Within PBEsol, Na2Se5 (C2/m) is found to have a median energy of the optical transitions of 1.974 eV.

Within r²SCAN, Bi3Tl3Te5Se (Cm) is found to have a mean electron effective mass of 0.13 m_e.

Within PBEsol, ordered Hg0.5Zn0.5Se (P6_3mc) is found to have a volume of 25.6 Å³/atom.

Within PBEsol, Cu2MgCaSb2 (P-3m1) is found to have a formation energy of -0.45 eV/atom.